Simulation summary

| Formula | System | Theory | Saddle-point distance R(Si···O) of the bond formed in the reaction [Å] | Saddle-point distance R(H···O) of the bond formed in the reaction [Å] | H–H separation in the transition state (bond formed in the reaction) [Å] | Interatomic O-H distance at the TS for the shorter of two bonds that break [Å] | Transition-state O-H bond length, longer of the two bonds broken [Å] | Saddle-point distance R(Si···H) of the bond broken in the reaction [Å] |
|---|---|---|---|---|---|---|---|---|
| α-cristobalite SiO₂(101) with a single-silanol density of 4.9 nm⁻² | reaction O-SiH3* + MeOH → O-SiH2(OMe)* + H2 (co-reactant's ligand exchange; following O-H* + SiH3(NiPr2) → O-SiH3* + HNiPr2; the grafted Si is bonded to one O of the surface), slab area 1.63 nm² per cell | r2SCAN+rVV10 | 1.77 | 1.33 | 1.04 | 1.09 | 1.18 | 1.78 |